Computed values

Formula, Functional, Remark, Result
amorphous Ag₆Se₇Te₈₇, r2SCAN+rVV10, a learned potential made the glass, "cv (harmonic, 100 K) 0.174 kJ/(kg K); cv (harmonic, 150 K) 0.189 kJ/(kg K); cv (harmonic, 200 K) 0.195 kJ/(kg K); cv (harmonic, 250 K) 0.197 kJ/(kg K); cv (harmonic, 300 K) 0.199 kJ/(kg K); cv (harmonic, 400 K) 0.200 kJ/(kg K)"
amorphous As₁₄Ge₃₁Se₅₅, r2SCAN+rVV10, a learned potential made the glass, "cv (harmonic, 100 K) 0.219 kJ/(kg K); cv (harmonic, 150 K) 0.266 kJ/(kg K); cv (harmonic, 200 K) 0.289 kJ/(kg K); cv (harmonic, 250 K) 0.301 kJ/(kg K); cv (harmonic, 300 K) 0.308 kJ/(kg K); cv (harmonic, 400 K) 0.316 kJ/(kg K)"
amorphous Ta64Zr26Al10 oxide, r2SCAN+rVV10, a learned potential made the glass, "cv (harmonic, 100 K) 0.139 kJ/(kg K); cv (harmonic, 150 K) 0.208 kJ/(kg K); cv (harmonic, 200 K) 0.263 kJ/(kg K); cv (harmonic, 250 K) 0.304 kJ/(kg K); cv (harmonic, 300 K) 0.335 kJ/(kg K); cv (harmonic, 400 K) 0.376 kJ/(kg K)"
amorphous Si74N26 at 2.586 g/cm³, r2SCAN+rVV10, a learned potential made the glass, "cv (harmonic, 100 K) 0.244 kJ/(kg K); cv (harmonic, 150 K) 0.407 kJ/(kg K); cv (harmonic, 200 K) 0.539 kJ/(kg K); cv (harmonic, 250 K) 0.639 kJ/(kg K); cv (harmonic, 300 K) 0.715 kJ/(kg K); cv (harmonic, 400 K) 0.817 kJ/(kg K)"
amorphous S₁₃Sb₄₀Se₄₇, r2SCAN+rVV10, a learned potential made the glass, "cv (harmonic, 100 K) 0.205 kJ/(kg K); cv (harmonic, 150 K) 0.238 kJ/(kg K); cv (harmonic, 200 K) 0.253 kJ/(kg K); cv (harmonic, 250 K) 0.261 kJ/(kg K); cv (harmonic, 300 K) 0.266 kJ/(kg K); cv (harmonic, 400 K) 0.271 kJ/(kg K)"
amorphous Ta₀.₈₄Ba₀.₁₆O₂.₂₆, r2SCAN+rVV10, a learned potential made the glass, "cv (harmonic, 100 K) 0.135 kJ/(kg K); cv (harmonic, 150 K) 0.191 kJ/(kg K); cv (harmonic, 200 K) 0.234 kJ/(kg K); cv (harmonic, 250 K) 0.266 kJ/(kg K); cv (harmonic, 300 K) 0.290 kJ/(kg K); cv (harmonic, 400 K) 0.323 kJ/(kg K)"
amorphous In2ZnO4, r2SCAN+rVV10, a learned potential made the glass, "cv (harmonic, 500 K) 0.446 kJ/(kg K); cv (harmonic, 600 K) 0.457 kJ/(kg K)"
"amorphous AlHfOxNy (Al:Hf = 54:46, O:N = 69:31)", r2SCAN+rVV10, a learned potential made the glass, "cv (harmonic, 500 K) 0.447 kJ/(kg K); cv (harmonic, 600 K) 0.467 kJ/(kg K)"
amorphous Nb₀.₅₁Ta₀.₄₉O₂.₅, r2SCAN+rVV10, a learned potential made the glass, "cv (harmonic, 500 K) 0.436 kJ/(kg K); cv (harmonic, 600 K) 0.452 kJ/(kg K)"
amorphous Hf53Sc47 oxide, r2SCAN+rVV10, a learned potential made the glass, "cv (harmonic, 500 K) 0.429 kJ/(kg K); cv (harmonic, 600 K) 0.443 kJ/(kg K)"
amorphous Ge₃₂Sb₂₆Se₁₄Te₂₈, r2SCAN+rVV10, a learned potential made the glass, "cv (harmonic, 500 K) 0.242 kJ/(kg K); cv (harmonic, 600 K) 0.243 kJ/(kg K)"
amorphous C42Si42N16 at 2.716 g/cm³, r2SCAN+rVV10, a learned potential made the glass, "cv (harmonic, 500 K) 1.03 kJ/(kg K); cv (harmonic, 600 K) 1.10 kJ/(kg K)"
amorphous Zr50Ta19Ti17Al14 oxide, r2SCAN+rVV10, a learned potential made the glass, "cv (harmonic, 500 K) 0.535 kJ/(kg K); cv (harmonic, 600 K) 0.555 kJ/(kg K)"
amorphous Hf₀.₈₆Ti₀.₁₄O₂, r2SCAN+rVV10, a learned potential made the glass, "cv (harmonic, 500 K) 0.347 kJ/(kg K); cv (harmonic, 600 K) 0.359 kJ/(kg K)"
amorphous B64N29H7 at 3.092 g/cm³, r2SCAN+rVV10, a learned potential made the glass; the glass is under strong stress, "cv (harmonic, 100 K) 0.0820 kJ/(kg K); cv (harmonic, 150 K) 0.231 kJ/(kg K); cv (harmonic, 200 K) 0.426 kJ/(kg K); cv (harmonic, 250 K) 0.636 kJ/(kg K); cv (harmonic, 300 K) 0.838 kJ/(kg K); cv (harmonic, 400 K) 1.18 kJ/(kg K)"
amorphous Sb₃₂Te₆₈, r2SCAN+rVV10, a learned potential made the glass, "cv (harmonic, 500 K) 0.197 kJ/(kg K); cv (harmonic, 600 K) 0.197 kJ/(kg K)"
amorphous As₃₉Se₄₈Te₁₃, r2SCAN+rVV10, a learned potential made the glass, "cv (harmonic, 100 K) 0.215 kJ/(kg K); cv (harmonic, 150 K) 0.252 kJ/(kg K); cv (harmonic, 200 K) 0.270 kJ/(kg K); cv (harmonic, 250 K) 0.279 kJ/(kg K); cv (harmonic, 300 K) 0.285 kJ/(kg K); cv (harmonic, 400 K) 0.290 kJ/(kg K)"
"amorphous SiMgOxNy (Si:Mg = 77:23, O:N = 68:32)", r2SCAN+rVV10, a learned potential made the glass, "cv (harmonic, 500 K) 0.988 kJ/(kg K); cv (harmonic, 600 K) 1.05 kJ/(kg K)"
amorphous Al₁₈Ti₁₉W₆₃, r2SCAN, a learned potential made the glass; some cells are partly ordered, "cv (harmonic, 100 K) 0.117 kJ/(kg K); cv (harmonic, 150 K) 0.148 kJ/(kg K); cv (harmonic, 200 K) 0.164 kJ/(kg K); cv (harmonic, 250 K) 0.173 kJ/(kg K); cv (harmonic, 300 K) 0.178 kJ/(kg K); cv (harmonic, 400 K) 0.184 kJ/(kg K)"
amorphous LiTaO3, r2SCAN+rVV10, a learned potential made the glass, "cv (harmonic, 100 K) 0.157 kJ/(kg K); cv (harmonic, 150 K) 0.239 kJ/(kg K); cv (harmonic, 200 K) 0.305 kJ/(kg K); cv (harmonic, 250 K) 0.354 kJ/(kg K); cv (harmonic, 300 K) 0.390 kJ/(kg K); cv (harmonic, 400 K) 0.438 kJ/(kg K)"
amorphous Hf₀.₈₂Mg₀.₁La₀.₀₈O₁.₈₆, r2SCAN+rVV10, a learned potential made the glass, "cv (harmonic, 100 K) 0.121 kJ/(kg K); cv (harmonic, 150 K) 0.180 kJ/(kg K); cv (harmonic, 200 K) 0.227 kJ/(kg K); cv (harmonic, 250 K) 0.262 kJ/(kg K); cv (harmonic, 300 K) 0.287 kJ/(kg K); cv (harmonic, 400 K) 0.319 kJ/(kg K)"
amorphous Ge₂₁Sb₂₃Te₅₆, r2SCAN+rVV10, a learned potential made the glass, "cv (harmonic, 100 K) 0.179 kJ/(kg K); cv (harmonic, 150 K) 0.198 kJ/(kg K); cv (harmonic, 200 K) 0.206 kJ/(kg K); cv (harmonic, 250 K) 0.210 kJ/(kg K); cv (harmonic, 300 K) 0.212 kJ/(kg K); cv (harmonic, 400 K) 0.214 kJ/(kg K)"
amorphous Si55B23Al22 oxide, r2SCAN+rVV10, a learned potential made the glass; the cells have voids, "cv (harmonic, 500 K) 1.02 kJ/(kg K); cv (harmonic, 600 K) 1.09 kJ/(kg K)"
amorphous As₃₂Se₆₈, r2SCAN+rVV10, a learned potential made the glass, "cv (harmonic, 500 K) 0.315 kJ/(kg K); cv (harmonic, 600 K) 0.317 kJ/(kg K)"